Relaxed structures from a DFT study of these cases:
- a regular Si-Si bond with added F near the interface of SiO2 on relaxed Si0.5Ge0.5(001)
- a regular Si-Si bond near the interface of SiO2 on relaxed Si0.5Ge0.5(001)

They can include metastable forms and reference structures, such as a clean host or a free molecule. Learned potentials proposed many of the starting structures, and made any amorphous part.

A periodic cell (FGe47H4O72Si89, charge +1), relaxed in r2SCAN:
213
Lattice="11.1006 0 0 0 11.1006 0 0.0499 0.6202 30.3851" pbc="T T T"
O 10.411 5.548 0.125
O 10.925 0.355 0.312
O 5.349 9.17 0.395
O 3.512 10.944 0.436
Ge 6.619 1.146 0.514
Ge 1.666 7.315 0.464
Si 4.674 4.768 0.681
Si 6.598 6.28 0.712
Si 0.939 1.462 0.774
Si 9.906 10.262 0.791
Si 9.504 4.431 0.88
Si 5.834 8.282 1.686
Si 2.681 0.309 1.801
Ge 5.601 2.917 1.9
Si 2.831 5.729 1.858
Ge 0.087 8.556 1.908
Si 8.21 0.147 2.032
Ge 10.956 3.025 2.084
Si 8.168 5.617 2.299
Ge 4.214 7.169 3.212
Ge 4.092 1.577 3.266
Si 1.432 4.372 3.283
Ge 9.71 7.144 3.306
Si 6.956 9.721 3.276
Si 1.511 9.885 3.285
Ge 9.576 1.561 3.435
Si 6.905 4.149 3.534
Ge 5.494 11.156 4.605
Ge 0.014 0.114 4.674
Si 2.75 2.977 4.681
Ge 0.014 5.708 4.695
Ge 5.485 5.662 4.722
Si 2.837 8.519 4.68
Si 8.347 8.477 4.716
Si 8.303 2.904 4.903
Ge 6.899 1.429 6.104
Ge 1.402 1.557 6.082
Si 4.068 4.323 6.11
Si 9.715 4.337 6.128
Ge 1.444 7.113 6.079
Ge 6.974 7.06 6.089
Si 9.712 9.821 6.064
Si 4.136 9.868 6.1
Ge 5.489 2.915 7.446
Si 8.294 11.104 7.417
Ge 11.105 2.969 7.508
Si 2.735 5.678 7.507
Si 8.343 5.677 7.501
Ge 0.027 8.515 7.498
Ge 5.555 8.498 7.468
Si 2.762 11.232 7.473
Ge 9.669 1.41 8.738
Si 6.903 4.319 8.811
Ge 4.099 1.539 8.892
Si 1.403 4.324 8.925
Ge 4.129 7.096 8.866
Ge 9.686 7.107 8.899
Si 6.955 9.838 8.882
Si 1.425 9.893 8.903
Si 8.057 2.638 9.956
Si 2.788 2.987 10.288
Ge 5.543 5.683 10.265
Ge 0.085 5.784 10.301
Si 2.817 8.537 10.274
Si 8.318 8.522 10.273
Ge 5.532 11.209 10.258
Ge 11.103 11.261 10.295
F 9.31 3.417 10.93
Si 9.681 9.876 11.64
Ge 6.921 1.512 11.695
Ge 1.432 1.619 11.7
Si 4.143 4.344 11.674
Ge 1.501 7.143 11.698
Ge 6.957 7.113 11.658
Si 4.162 9.877 11.665
Si 10.016 4.624 12.011
Ge 11.088 8.514 13.004
Si 2.843 11.283 13.029
Ge 5.604 3.063 13.061
Si 2.805 5.671 13.107
Si 8.29 5.736 13.098
Ge 5.553 8.523 13.085
Si 8.387 11.26 13.052
Ge 0.161 3.04 13.267
Si 1.403 9.913 14.289
Ge 4.272 1.589 14.432
Si 7.048 9.863 14.418
Ge 9.71 1.609 14.492
Si 6.948 4.445 14.541
Ge 9.75 7.042 14.454
Ge 4.103 7.113 14.49
Si 1.557 4.364 14.677
Si 2.639 8.542 15.737
Si 8.337 3.052 15.839
Si 8.408 8.498 15.792
Ge 0.097 11.246 15.791
Ge 5.727 11.25 15.816
Si 2.904 2.881 15.958
Ge 0.08 5.761 16.017
Ge 5.535 5.854 15.985
Ge 3.766 10.269 16.878
Si 2.033 0.867 16.996
Si 10.211 9.437 16.98
Si 0.856 7.789 17.117
Si 7.143 1.565 17.172
Si 4.279 4.282 17.309
Si 6.978 7.334 17.282
Ge 9.834 4.173 17.369
H 10.826 3.093 17.822
O 8.379 0.912 18.063
O 7.656 6.208 18.23
O 6.391 8.475 18.313
H 3.965 9.885 18.336
O 3.294 5.094 18.389
Si 5.532 2.639 18.464
O 9.809 9.847 18.524
O 1.848 0.746 18.65
O 1.079 7.694 18.76
O 4.341 1.578 18.856
Si 8.813 5.489 19.097
Si 8.914 11.007 19.216
O 0.881 5.222 19.519
Si 2.894 1.567 19.584
O 2.217 3.018 19.611
Si 2.358 4.599 19.626
O 9.847 6.644 19.595
O 6.257 3.079 19.842
Si 0.346 6.72 19.832
Si 6.551 9.099 19.807
O 7.585 10.335 19.858
O 9.845 0.689 20.3
O 5.1 9.616 20.335
O 8.12 4.816 20.402
Si 6.696 4.212 20.897
O 5.536 5.34 20.909
O 7.062 7.963 20.862
O 3.149 1.043 21.07
O 2.953 5.001 21.061
O 3.896 7.406 21.093
O 0.679 7.169 21.336
Si 4.18 5.891 21.582
Si 4.309 8.897 21.567
Si 10.399 11.404 21.785
O 3.007 9.723 22.017
O 9.89 9.886 21.987
O 0.899 11.401 22.044
Si 2.498 11.25 22.241
O 6.85 3.483 22.313
Si 6.827 7.943 22.473
O 5.412 8.706 22.763
O 9.728 1.279 22.868
Si 0.533 6.917 22.924
O 6.82 6.431 23.026
O 4.189 5.784 23.194
O 10.997 5.474 23.262
O 8.001 8.664 23.265
Si 9.527 9.113 23.348
O 1.962 7.072 23.643
O 10.618 7.972 23.575
O 3.049 0.627 23.68
Si 6.507 3.051 23.83
O 5.099 2.278 23.93
Si 9.221 1.978 24.229
O 9.706 3.491 24.166
O 7.611 1.978 24.314
Si 3.193 6.324 24.358
Si 10.072 4.999 24.501
Si 7.136 5.92 24.539
O 9.558 10.061 24.618
Si 3.994 1.416 24.736
O 6.537 4.421 24.713
O 8.739 5.892 24.684
O 2.712 5.06 25.224
O 3.936 7.392 25.306
O 3.055 2.471 25.509
O 9.799 1.293 25.579
O 6.514 6.982 25.599
O 4.672 11.531 25.842
O 10.881 5.082 25.89
Si 10.133 10.841 25.868
O 0.635 10.633 26.007
Si 3.123 3.893 26.25
Si 5.178 7.572 26.326
O 5.246 9.13 26.767
O 4.571 4.169 26.91
Si 4.48 10.523 27.107
O 9.445 10.245 27.21
O 2.89 10.274 27.302
Si 1.419 10.894 27.405
O 2.119 3.862 27.49
Si 10.594 5.018 27.469
O 1.356 1.371 27.691
O 4.955 6.679 27.66
O 9.087 5.532 27.794
O 10.777 3.499 28.046
Si 5.132 5.122 28.082
O 6.678 4.675 28.241
O 0.55 6.025 28.187
Si 1.154 2.851 28.27
O 4.994 11.142 28.533
Si 10.129 9.684 28.562
O 0.594 10.147 28.585
O 10.176 8.086 28.724
Si 7.954 5.367 28.931
Si 0.135 7.033 29.383
O 4.38 4.944 29.509
O 7.427 6.765 29.616
H 7.392 2.287 29.667
O 1.557 2.834 29.83
O 9.296 10.299 29.8
O 8.57 4.411 30.108
Si 5.028 11.248 30.167
H 2.752 8.936 30.345

A periodic cell (FGe47H4O72Si89, net moment 1 μB), relaxed in r2SCAN:
213
Lattice="11.1006 0 0 0 11.1006 0 0.0499 0.6202 30.3851" pbc="T T T"
O 10.412 5.537 0.114
O 10.936 0.358 0.312
O 5.352 9.173 0.397
O 3.515 10.951 0.436
Ge 6.625 1.152 0.523
Ge 1.668 7.318 0.476
Si 4.68 4.772 0.692
Si 6.601 6.288 0.724
Si 0.946 1.466 0.788
Si 9.913 10.27 0.801
Si 9.503 4.43 0.885
Si 5.836 8.291 1.697
Si 2.69 0.313 1.811
Ge 5.604 2.921 1.913
Si 2.836 5.733 1.867
Ge 0.089 8.56 1.919
Si 8.217 0.154 2.041
Ge 10.956 3.028 2.091
Si 8.173 5.619 2.304
Ge 4.22 7.173 3.221
Ge 4.1 1.578 3.281
Si 1.435 4.373 3.288
Ge 9.713 7.144 3.317
Si 6.962 9.729 3.286
Si 1.518 9.888 3.292
Ge 9.583 1.564 3.449
Si 6.912 4.152 3.546
Ge 5.51 11.168 4.628
Ge 0.022 0.113 4.685
Si 2.752 2.983 4.687
Ge 0.021 5.71 4.706
Ge 5.485 5.662 4.732
Si 2.844 8.524 4.689
Si 8.351 8.481 4.723
Si 8.307 2.906 4.917
Ge 6.91 1.44 6.139
Ge 1.412 1.559 6.09
Si 4.063 4.325 6.118
Si 9.72 4.339 6.14
Ge 1.451 7.119 6.089
Ge 6.979 7.06 6.094
Si 9.717 9.822 6.075
Si 4.145 9.872 6.11
Si 8.311 11.111 7.433
Ge 5.516 2.952 7.468
Ge 11.111 2.961 7.511
Si 2.737 5.679 7.505
Si 8.348 5.684 7.505
Ge 0.037 8.524 7.504
Ge 5.559 8.498 7.479
Si 2.779 11.24 7.484
Ge 9.685 1.408 8.757
Si 6.941 4.334 8.847
Ge 4.125 1.549 8.895
Si 1.409 4.32 8.919
Ge 4.126 7.093 8.874
Ge 9.694 7.11 8.898
Si 6.962 9.842 8.888
Si 1.444 9.893 8.91
Si 8.031 2.61 9.932
Si 2.794 2.985 10.285
Ge 5.552 5.687 10.26
Ge 0.069 5.757 10.286
Si 2.81 8.525 10.275
Si 8.323 8.519 10.273
Ge 5.539 11.203 10.267
Ge 0.024 11.255 10.291
F 9.362 3.303 10.982
Si 9.689 9.876 11.636
Ge 6.924 1.507 11.695
Ge 1.446 1.609 11.702
Si 4.149 4.344 11.668
Ge 1.486 7.117 11.685
Ge 6.964 7.106 11.66
Si 4.155 9.864 11.658
Si 10.01 4.589 11.985
Ge 11.08 8.494 12.998
Si 2.843 11.265 13.02
Si 8.388 11.258 13.048
Ge 5.604 3.052 13.053
Si 2.803 5.664 13.099
Si 8.293 5.707 13.069
Ge 5.558 8.522 13.075
Ge 0.175 3.037 13.256
Si 1.399 9.897 14.277
Ge 4.265 1.582 14.423
Ge 9.726 7.025 14.441
Si 7.05 9.862 14.413
Ge 9.722 1.605 14.48
Si 6.947 4.439 14.527
Ge 4.104 7.108 14.477
Si 1.558 4.356 14.669
Si 2.637 8.533 15.729
Si 8.336 3.043 15.824
Si 8.403 8.496 15.788
Ge 0.096 11.235 15.781
Ge 5.727 11.247 15.806
Si 2.899 2.873 15.951
Ge 0.075 5.759 15.995
Ge 5.536 5.846 15.974
Ge 3.765 10.261 16.868
Si 2.032 0.857 16.987
Si 10.208 9.429 16.971
Si 0.85 7.78 17.106
Si 7.143 1.559 17.16
Ge 9.832 4.169 17.348
Si 4.276 4.274 17.296
Si 6.974 7.331 17.274
H 10.82 3.094 17.822
O 8.375 0.913 18.068
O 7.65 6.21 18.235
O 6.381 8.464 18.319
H 3.96 9.878 18.328
Si 5.531 2.635 18.45
O 3.298 5.083 18.39
O 9.815 9.845 18.522
O 1.846 0.741 18.647
O 1.077 7.681 18.755
O 4.345 1.57 18.856
Si 8.813 5.477 19.081
Si 8.915 11.001 19.207
O 0.883 5.21 19.526
Si 2.896 1.558 19.575
O 2.221 3.009 19.625
Si 2.362 4.589 19.622
O 9.845 6.629 19.598
O 6.241 3.078 19.84
Si 0.344 6.709 19.823
Si 6.552 9.094 19.804
O 7.59 10.326 19.858
O 9.843 0.682 20.301
O 5.105 9.617 20.345
O 8.121 4.805 20.393
Si 6.695 4.21 20.885
O 5.543 5.346 20.912
O 7.062 7.963 20.868
O 3.15 1.032 21.065
O 2.957 4.998 21.059
O 3.895 7.407 21.099
O 0.675 7.159 21.332
Si 4.182 5.889 21.579
Si 4.311 8.896 21.571
Si 10.399 11.399 21.782
O 3.01 9.72 22.028
O 9.893 9.883 21.992
O 0.899 11.397 22.048
Si 2.499 11.249 22.239
O 6.847 3.484 22.307
Si 6.828 7.944 22.475
O 5.412 8.704 22.77
O 9.729 1.275 22.869
Si 0.53 6.908 22.918
O 6.823 6.432 23.032
O 4.189 5.782 23.193
O 10.994 5.466 23.265
O 7.999 8.666 23.271
Si 9.528 9.108 23.351
O 1.957 7.064 23.642
O 10.614 7.961 23.572
O 3.047 0.632 23.681
Si 6.505 3.052 23.822
O 5.095 2.281 23.928
Si 9.216 1.974 24.227
O 9.699 3.488 24.17
O 7.605 1.975 24.305
Si 3.193 6.322 24.355
Si 10.069 4.996 24.507
Si 7.135 5.919 24.543
O 9.567 10.052 24.624
Si 3.993 1.418 24.737
O 6.538 4.418 24.712
O 8.738 5.89 24.693
O 2.716 5.06 25.227
O 3.933 7.395 25.301
O 3.058 2.473 25.514
O 9.787 1.289 25.579
O 6.509 6.98 25.603
O 4.675 11.534 25.842
O 10.879 5.075 25.894
Si 10.133 10.839 25.872
O 0.637 10.644 26.009
Si 3.125 3.895 26.257
Si 5.171 7.573 26.326
O 5.24 9.132 26.764
O 4.573 4.171 26.916
Si 4.482 10.529 27.112
O 9.448 10.244 27.215
O 2.89 10.285 27.301
Si 1.419 10.904 27.409
O 2.119 3.866 27.495
Si 10.595 5.027 27.477
O 1.351 1.381 27.692
O 4.942 6.682 27.659
O 9.089 5.541 27.797
O 10.781 3.51 28.058
Si 5.133 5.127 28.089
O 6.682 4.691 28.232
O 0.554 6.04 28.179
Si 1.156 2.859 28.283
O 4.999 11.144 28.535
Si 10.132 9.689 28.572
O 0.597 10.152 28.584
O 10.179 8.091 28.732
Si 7.955 5.378 28.937
Si 0.141 7.038 29.39
O 4.388 4.946 29.515
O 7.425 6.774 29.618
H 7.391 2.286 29.668
O 1.565 2.837 29.838
O 9.302 10.311 29.805
O 8.565 4.416 30.108
Si 5.034 11.254 30.176
H 2.749 8.936 30.338

A periodic cell (FGe47H4O72Si89, charge -1), relaxed in r2SCAN:
213
Lattice="11.1006 0 0 0 11.1006 0 0.0499 0.6202 30.3851" pbc="T T T"
O 10.451 5.531 0.1
O 10.966 0.363 0.313
O 5.381 9.183 0.393
O 3.539 10.962 0.435
Ge 6.651 1.162 0.523
Ge 1.696 7.326 0.484
Si 4.712 4.78 0.701
Si 6.629 6.302 0.73
Si 0.974 1.472 0.796
Si 9.941 10.278 0.813
Si 9.534 4.445 0.891
Si 5.863 8.303 1.701
Si 2.721 0.323 1.82
Ge 5.638 2.931 1.921
Si 2.867 5.74 1.873
Ge 0.118 8.569 1.93
Si 8.244 0.165 2.045
Ge 10.985 3.04 2.094
Si 8.211 5.645 2.308
Ge 4.251 7.184 3.22
Ge 4.136 1.584 3.29
Si 1.467 4.382 3.296
Ge 9.744 7.168 3.345
Si 6.989 9.739 3.292
Si 1.55 9.899 3.298
Ge 9.611 1.577 3.45
Si 6.956 4.167 3.544
Ge 5.546 11.175 4.643
Ge 0.053 0.134 4.686
Si 2.79 2.991 4.698
Ge 0.051 5.714 4.716
Ge 5.531 5.679 4.727
Si 2.877 8.532 4.692
Si 8.38 8.518 4.754
Si 8.341 2.916 4.923
Ge 1.442 1.567 6.099
Si 4.125 4.333 6.116
Ge 1.476 7.135 6.085
Ge 7.013 7.071 6.105
Si 4.178 9.875 6.121
Si 9.741 9.886 6.104
Ge 6.937 1.46 6.152
Si 9.749 4.346 6.152
Ge 0.048 2.969 7.53
Ge 5.55 2.963 7.492
Si 2.79 5.696 7.491
Si 8.368 5.683 7.517
Ge 0.054 8.545 7.49
Ge 5.599 8.512 7.498
Si 2.807 11.241 7.494
Si 8.356 11.19 7.505
Ge 4.157 1.545 8.899
Ge 9.73 1.492 8.878
Si 1.485 4.323 8.896
Si 6.999 4.28 8.893
Ge 4.162 7.094 8.883
Ge 9.76 7.114 8.886
Si 1.463 9.885 8.902
Si 7.005 9.858 8.911
Si 8.346 2.847 10.251
Si 2.811 2.959 10.289
Ge 0.102 5.677 10.269
Ge 5.565 5.677 10.276
Si 2.82 8.512 10.283
Si 8.339 8.502 10.287
Ge 0.058 11.234 10.312
Ge 5.585 11.232 10.289
F 8.479 5.518 10.434
Si 9.531 4.46 11.519
Si 9.687 9.871 11.645
Ge 7.002 1.536 11.708
Ge 1.417 1.632 11.717
Si 4.149 4.335 11.67
Ge 1.476 7.076 11.676
Ge 6.934 7.127 11.72
Si 4.153 9.897 11.662
Ge 11.041 3.114 13.024
Ge 11.072 8.466 12.99
Si 2.82 11.283 13.024
Ge 5.61 3.045 13.062
Si 2.78 5.635 13.101
Si 8.277 5.687 13.118
Ge 5.51 8.539 13.095
Si 8.38 11.23 13.082
Si 1.384 9.883 14.268
Ge 4.251 1.584 14.424
Ge 9.73 1.61 14.444
Ge 9.71 7.01 14.446
Si 7.02 9.847 14.433
Si 1.427 4.294 14.549
Ge 4.07 7.095 14.477
Si 6.918 4.439 14.56
Si 2.616 8.522 15.732
Si 8.325 3.022 15.813
Si 8.382 8.472 15.793
Ge 0.072 11.224 15.767
Ge 5.707 11.248 15.822
Si 2.813 2.87 15.897
Ge 0.068 5.738 15.974
Ge 5.494 5.844 15.987
Ge 3.741 10.255 16.869
Si 2.002 0.845 16.971
Si 10.191 9.416 16.965
Si 0.83 7.757 17.1
Si 7.128 1.565 17.163
Ge 9.814 4.163 17.33
Si 4.202 4.264 17.257
Si 6.947 7.316 17.279
H 10.799 3.098 17.837
O 8.346 0.922 18.098
O 7.62 6.206 18.257
O 6.369 8.463 18.327
H 3.925 9.874 18.333
Si 5.488 2.643 18.412
O 3.253 5.056 18.397
O 9.805 9.848 18.52
O 1.815 0.742 18.64
O 4.314 1.569 18.837
O 1.058 7.656 18.755
Si 8.799 5.462 19.069
Si 8.906 10.999 19.209
Si 2.874 1.544 19.566
Si 2.336 4.57 19.64
O 0.856 5.189 19.568
O 9.823 6.615 19.612
O 2.193 2.99 19.675
O 6.167 3.106 19.818
Si 0.322 6.695 19.827
Si 6.548 9.091 19.806
O 7.592 10.316 19.879
O 9.838 0.674 20.309
O 8.11 4.776 20.381
O 5.106 9.618 20.362
Si 6.672 4.209 20.863
O 5.544 5.37 20.921
O 7.057 7.957 20.872
O 3.151 0.998 21.05
O 2.953 4.992 21.068
O 3.876 7.41 21.094
O 0.658 7.161 21.337
Si 4.172 5.894 21.574
Si 4.307 8.891 21.576
Si 10.399 11.391 21.783
O 9.898 9.874 22.004
O 3.009 9.709 22.053
O 0.899 11.391 22.053
Si 2.499 11.241 22.237
O 6.827 3.472 22.284
Si 6.826 7.936 22.475
O 5.404 8.681 22.778
O 9.737 1.266 22.878
Si 0.518 6.9 22.918
O 6.841 6.425 23.032
O 4.188 5.798 23.191
O 10.985 5.455 23.265
O 7.989 8.673 23.276
Si 9.522 9.101 23.358
O 10.598 7.945 23.584
O 3.042 0.638 23.679
O 1.942 7.054 23.652
Si 6.501 3.047 23.8
O 5.094 2.274 23.916
Si 9.214 1.966 24.229
O 9.703 3.479 24.186
O 7.602 1.972 24.288
Si 3.191 6.324 24.356
Si 10.071 4.989 24.515
Si 7.136 5.91 24.542
O 9.566 10.038 24.637
Si 3.997 1.414 24.733
O 6.536 4.409 24.697
O 8.737 5.876 24.712
O 2.735 5.054 25.228
O 3.923 7.398 25.308
O 3.076 2.471 25.525
O 9.77 1.279 25.587
O 6.501 6.971 25.597
O 4.689 11.529 25.832
O 10.893 5.076 25.895
Si 10.132 10.834 25.88
O 0.638 10.653 26.008
Si 3.148 3.896 26.264
Si 5.169 7.571 26.326
O 5.245 9.131 26.761
O 4.596 4.173 26.921
Si 4.493 10.532 27.11
O 9.457 10.24 27.226
O 2.899 10.297 27.289
Si 1.427 10.915 27.405
O 2.142 3.871 27.5
Si 10.618 5.04 27.48
O 1.358 1.392 27.684
O 4.948 6.684 27.66
O 9.113 5.553 27.803
O 10.804 3.525 28.066
Si 5.155 5.131 28.095
O 6.709 4.707 28.228
O 0.583 6.057 28.166
Si 1.176 2.866 28.289
O 5.011 11.147 28.531
Si 10.151 9.693 28.583
O 0.614 10.162 28.582
O 10.205 8.096 28.737
Si 7.979 5.392 28.944
Si 0.177 7.047 29.39
O 4.417 4.947 29.522
O 7.448 6.789 29.617
H 7.415 2.291 29.663
O 1.593 2.836 29.839
O 9.326 10.318 29.815
O 8.586 4.432 30.117
Si 5.058 11.264 30.176
H 2.772 8.944 30.336

A periodic cell (FGe47H4O72Si89, charge -1), relaxed in r2SCAN:
213
Lattice="11.1006 0 0 0 11.1006 0 0.0499 0.6202 30.3851" pbc="T T T"
O 10.408 5.546 0.092
O 10.949 0.375 0.288
O 5.356 9.201 0.383
O 3.509 10.971 0.426
Ge 6.62 1.192 0.5
Ge 1.66 7.344 0.462
Si 4.675 4.799 0.688
Si 6.596 6.318 0.716
Si 0.949 1.485 0.786
Si 9.917 10.298 0.793
Si 9.493 4.457 0.883
Si 5.835 8.322 1.69
Si 2.694 0.335 1.812
Ge 5.604 2.953 1.905
Si 2.826 5.76 1.853
Ge 0.089 8.588 1.914
Si 8.221 0.202 2.013
Ge 10.94 3.045 2.076
Si 8.174 5.665 2.299
Ge 4.209 7.208 3.2
Ge 4.109 1.603 3.271
Si 1.414 4.398 3.261
Ge 9.713 7.19 3.326
Si 6.968 9.782 3.257
Si 1.516 9.915 3.292
Ge 9.581 1.587 3.454
Si 6.913 4.19 3.535
Ge 5.527 0.1 4.624
Si 2.726 3 4.648
Ge 0.022 0.14 4.698
Ge 0.013 5.728 4.698
Ge 5.479 5.707 4.709
Si 2.842 8.549 4.686
Si 8.365 8.578 4.712
Si 8.303 2.941 4.911
Ge 6.956 7.17 6.029
Ge 6.911 1.484 6.147
Ge 1.408 1.592 6.092
Si 4.018 4.365 6.059
Si 9.706 4.371 6.142
Ge 1.434 7.143 6.077
Si 4.149 9.909 6.096
Si 9.704 9.902 6.13
Ge 5.421 2.977 7.392
Si 8.321 5.804 7.412
Si 2.787 0.153 7.475
Ge 11.1 2.98 7.519
Si 2.728 5.705 7.502
Ge 0.027 8.529 7.508
Ge 5.564 8.557 7.486
Si 8.335 11.228 7.524
Si 6.771 4.513 8.614
Ge 9.766 1.474 8.896
Ge 4.126 1.559 8.899
Si 1.409 4.327 8.909
Ge 4.143 7.106 8.858
Ge 9.69 7.103 8.901
Si 1.513 9.833 8.884
Si 6.988 9.877 8.907
F 7.748 3.496 9.404
Si 2.778 2.968 10.288
Ge 11.072 5.637 10.304
Ge 5.535 5.704 10.259
Si 2.826 8.478 10.291
Si 8.339 8.524 10.286
Ge 0.107 11.17 10.28
Ge 5.586 11.259 10.289
Si 9.127 2.134 11.085
Ge 1.445 1.571 11.716
Si 4.136 4.329 11.663
Ge 1.432 7.048 11.67
Ge 6.986 7.091 11.667
Si 4.194 9.861 11.662
Si 9.701 9.886 11.652
Ge 6.961 1.535 11.778
Si 9.758 4.261 11.781
Si 8.328 5.645 13.038
Ge 11.065 8.46 12.991
Si 2.864 11.246 13.032
Ge 5.573 3.053 13.077
Si 2.781 5.631 13.093
Ge 5.577 8.499 13.092
Si 8.383 11.218 13.087
Ge 0.119 3.017 13.209
Si 1.398 9.867 14.268
Ge 4.269 1.554 14.447
Ge 9.728 6.97 14.429
Ge 9.731 1.563 14.489
Si 6.944 4.432 14.523
Ge 4.095 7.081 14.46
Si 7.08 9.792 14.465
Si 1.538 4.302 14.656
Si 2.64 8.508 15.724
Si 8.332 3.016 15.815
Si 8.412 8.402 15.819
Ge 0.099 11.2 15.792
Ge 5.736 11.202 15.821
Si 2.885 2.837 15.961
Ge 0.085 5.722 15.991
Ge 5.527 5.827 15.97
Ge 3.764 10.235 16.878
Si 2.03 0.822 17.005
Si 10.211 9.385 16.97
Si 0.855 7.745 17.098
Si 7.139 1.54 17.156
Ge 9.82 4.149 17.343
Si 4.264 4.253 17.286
Si 6.968 7.279 17.297
H 10.797 3.076 17.848
O 8.37 0.904 18.08
O 7.591 6.156 18.298
O 6.392 8.439 18.333
H 3.95 9.837 18.336
Si 5.531 2.627 18.441
O 3.286 5.061 18.391
O 9.819 9.825 18.522
O 1.851 0.718 18.673
O 1.085 7.651 18.754
O 4.352 1.565 18.882
Si 8.808 5.447 19.087
Si 8.922 10.985 19.199
Si 2.9 1.546 19.585
Si 2.357 4.573 19.626
O 0.874 5.188 19.554
O 9.836 6.615 19.589
O 2.216 2.993 19.652
O 6.255 3.075 19.829
Si 0.334 6.692 19.816
Si 6.565 9.08 19.807
O 7.606 10.309 19.87
O 9.855 0.665 20.296
O 8.149 4.778 20.426
O 5.123 9.611 20.358
Si 6.706 4.196 20.88
O 5.557 5.338 20.914
O 7.073 7.955 20.883
O 3.153 1.024 21.082
O 2.964 4.994 21.059
O 3.91 7.401 21.106
O 0.654 7.159 21.329
Si 4.193 5.879 21.573
Si 4.325 8.89 21.577
Si 10.401 11.387 21.775
O 3.022 9.709 22.041
O 9.881 9.875 21.997
O 0.899 11.37 22.059
Si 2.501 11.235 22.244
O 6.837 3.469 22.307
Si 6.834 7.935 22.485
O 5.42 8.697 22.784
O 9.737 1.273 22.861
Si 0.527 6.909 22.912
O 6.821 6.422 23.041
O 4.196 5.771 23.19
O 10.988 5.471 23.27
O 8.006 8.645 23.295
Si 9.53 9.104 23.359
O 1.96 7.056 23.626
O 10.628 7.969 23.587
O 3.039 0.624 23.691
Si 6.503 3.043 23.82
O 5.09 2.279 23.932
O 9.677 3.494 24.149
Si 9.214 1.974 24.211
O 7.602 1.96 24.298
Si 3.196 6.318 24.342
Si 10.061 4.995 24.505
Si 7.132 5.912 24.551
O 9.566 10.059 24.625
Si 3.988 1.416 24.737
O 6.546 4.406 24.717
O 8.736 5.894 24.707
O 2.716 5.061 25.221
O 3.928 7.397 25.289
O 3.054 2.473 25.517
O 9.794 1.302 25.568
O 6.5 6.97 25.61
O 4.677 11.536 25.84
O 10.871 5.052 25.894
Si 10.136 10.854 25.868
O 0.639 10.658 26.005
Si 3.122 3.898 26.254
Si 5.161 7.575 26.322
O 5.233 9.134 26.76
O 4.568 4.173 26.916
Si 4.481 10.534 27.111
O 9.448 10.266 27.211
O 2.888 10.295 27.297
Si 1.417 10.915 27.407
O 2.11 3.876 27.486
Si 10.59 5.032 27.478
O 1.346 1.391 27.694
O 4.919 6.688 27.653
O 9.083 5.548 27.794
O 10.779 3.521 28.074
Si 5.123 5.136 28.087
O 6.676 4.713 28.221
O 0.548 6.058 28.161
Si 1.156 2.869 28.288
O 4.997 11.159 28.527
Si 10.129 9.703 28.568
O 0.596 10.158 28.577
O 10.169 8.105 28.715
Si 7.946 5.401 28.934
Si 0.137 7.055 29.377
O 4.381 4.955 29.512
H 7.361 2.319 29.627
O 7.416 6.801 29.604
O 1.581 2.854 29.836
O 9.303 10.329 29.798
O 8.545 4.443 30.112
Si 5.031 11.282 30.171
H 2.739 8.954 30.306
